DFT results

formula  case  functional  remark  interatomic distance from Si averaged over its first nearest neighbors (1NN) [Å]  distance of Si from the ideal lattice position [Å]  mean NN distance dNN of the replaced atom (undoped host) [Å]
BP (F-43m) with 3.12% of the B atoms replaced by Si (1.3×10²¹ cm⁻³)  periodic array of neutral dopants, at the undoped r2SCAN lattice, site symmetry -43m  r²SCAN  not checked against measurements  2.162  0.00  1.964
bulk GaSb (F-43m) in which 3.12% of the antimony sites are occupied by silicon (impurity density 5.5×10²⁰ cm⁻³)  periodic array of neutral dopants, at the undoped r2SCAN+rVV10 lattice, site symmetry -43m  r²SCAN  not checked against measurements  2.424  0.00  2.643